Simulation summary

HSE predicts that Gd(OH)2I [P21/m] has a calculated E<sub>gap</sub> of 3.75 eV. GW (G0W0 from r2SCAN) gives CaAgVO<sub>4</sub> [Pnma, no. 62] a calculated E<sub>gap</sub> of 4.13 eV.